- Zn4Se3Te [Pmm2], Bi substituting for Te, 1 in 4: r²SCAN+D3(BJ) cell length a 4.047 Å, unit cell dimension b 8.221 Å, c-axis lattice parameter 5.692 Å, average distance from the dopant site to its 4 nearest neighbors 2.772 Å, atomic volume change ΔΩ/Ω0 0.336 %